Simulation summary

DFT (PBEsol) gives the band of the bend of SiH bonded to B and two Si (mixed with the rock of BH2 bonded to Ge and Si; one mode per cell) at the reacting site after the step BH3(g) → BH2* + H* (at the two atoms of one dimer (bare Si and bare Ge)) on H/Si(001)-(2×1) (fully covered apart from the reacting sites) (2.4 nm² cell) (remark: not checked against measurements; the product may have lower forms; rough, from few k-points) an absolute IR intensity A per cell (E ∥ surface, both directions summed) of 710 km/mol. r2SCAN+rVV10 gives the band of the Si-O stretch of O bonded to two Si (mixed with the O-Si stretch of SiH3 bonded to O; one mode per cell) at the reacting site before the step O-SiH3* + H2O → O-SiH2(OH)* + H2 (earlier: SiH3(NiPr2) binds at O-H and loses NiPr2 as HNiPr2) on α-cristobalite SiO2(101) surface with 4.9 single silanol groups per nm² (1.6 nm² cell) (remark: not checked against measurements) an absolute IR intensity A per cell (E-field perpendicular to the surface) of 230 km/mol.